First-principles data

crystal & space group & theory & remark & energy of mixing from MgSiAs2 and MgSnAs2 in the I-42d structure [meV/atom] \\
\hline
Mg₂SnSiAs₄ & No. 82 & LDA (VWN) & doubtful: it includes the strain energy of another functional's geometry & 2.190 \\